Calculated properties

r²SCAN gives cubic Sc3Ga5O12 (space group Ia-3d) a shear modulus of 86 GPa and a Young's modulus of 223 GPa. r²SCAN gives triclinic Gd8Lu7VO24 (space group P-1) a shear modulus of 71 GPa and a Young's modulus of 185 GPa. r²SCAN predicts that orthorhombic Ti3Si4 (space group Cmcm) has a shear modulus of 85 GPa and a Young's modulus of 212 GPa. r²SCAN gives YNbSi (space group P4/nmm) a shear modulus of 55 GPa and a Young's modulus of 140 GPa. r2SCAN+rVV10 gives tetragonal Ba3Nb2O7 (space group I4/mmm) a shear modulus of 71 GPa and a Young's modulus of 184 GPa. r²SCAN gives monoclinic Sr2InReO6 (space group P21/c) a shear modulus of 68 GPa and a Young's modulus of 179 GPa. r²SCAN gives B82-Zr2Al (space group P63/mmc) a shear modulus of 59 GPa and a Young's modulus of 149 GPa. r2SCAN+rVV10 gives trigonal BaMg2P2 (space group P-3m1) a shear modulus of 42 GPa and a Young's modulus of 100 GPa. r²SCAN gives tetragonal SrTaRh2 (space group P4/mmm) a shear modulus of 44 GPa and a Young's modulus of 116 GPa. r²SCAN gives FeNiCuGe2 (space group Pmma) a shear modulus of 74 GPa and a Young's modulus of 189 GPa. r²SCAN gives orthorhombic TiMnGe2 (space group Pbam) a shear modulus of 80 GPa and a Young's modulus of 194 GPa. r2SCAN+rVV10 predicts that hexagonal AgCuAl2O4 (space group P-6m2) has a shear modulus of 71 GPa and a Young's modulus of 189 GPa. r²SCAN predicts that orthorhombic Y2CoIn6 (space group Cmmm) has a shear modulus of 20 GPa and a Young's modulus of 53 GPa. r2SCAN+rVV10 gives trigonal Sr2SBr2 (space group P-3m1) a shear modulus of 12 GPa and a Young's modulus of 31 GPa. r²SCAN gives orthorhombic KTlSbF5 (space group Cmcm) a shear modulus of 11 GPa and a Young's modulus of 27 GPa. r²SCAN gives rhombohedral ordered Hf0.75Zr2.25O (space group R32) a shear modulus of 71 GPa and a Young's modulus of 182 GPa. r²SCAN gives Ag18RhN6Se5O18 (space group P1) a shear modulus of 11 GPa and a Young's modulus of 31 GPa. r2SCAN+rVV10 gives La6Rh3Te (space group P21/m) a shear modulus of 11 GPa and a Young's modulus of 31 GPa. r²SCAN predicts that orthorhombic Cu2SiTeS2 (space group Imm2) has a shear modulus of 35 GPa and a Young's modulus of 91 GPa. r²SCAN gives hexagonal Ti4AlCO2 (space group P63/mmc) a shear modulus of 123 GPa and a Young's modulus of 305 GPa. r²SCAN predicts that orthorhombic Fe5Zn3 (space group Cmmm) has a shear modulus of 51 GPa and a Young's modulus of 137 GPa. r2SCAN+rVV10 gives tetragonal TbSbTe (space group P4/nmm) a shear modulus of 34 GPa and a Young's modulus of 88 GPa. r²SCAN gives triclinic Ga9Sb8N (space group P1) a shear modulus of 34 GPa and a Young's modulus of 84 GPa. r²SCAN predicts that hexagonal BaZnOSe (space group P63mc) has a shear modulus of 25 GPa and a Young's modulus of 66 GPa. r²SCAN gives tetragonal PrMnO4 (space group I41/amd) a shear modulus of 38 GPa and a Young's modulus of 103 GPa. r2SCAN+rVV10 predicts that monoclinic AgTe2 (space group C2/m) has a shear modulus of 16 GPa and a Young's modulus of 43 GPa. r2SCAN+rVV10 predicts that cubic barium metaplumbate (space group Pm-3m) has a shear modulus of 74 GPa and a Young's modulus of 186 GPa. r²SCAN gives Na2Ir2O7 (space group Imma) a shear modulus of 70 GPa and a Young's modulus of 176 GPa. r²SCAN gives KCePd6Se8 (space group Pm-3) a shear modulus of 26 GPa and a Young's modulus of 70 GPa. r2SCAN+U predicts that hexagonal Zn2Co3O8 (space group P63mc) has a shear modulus of 69 GPa and a Young's modulus of 184 GPa. r²SCAN gives monoclinic hafnium tungstate (space group C2/c) a shear modulus of 47 GPa and a Young's modulus of 123 GPa. r2SCAN+rVV10 predicts that Heusler Ni2ZrGa (space group Fm-3m) has a shear modulus of 29 GPa and a Young's modulus of 83 GPa.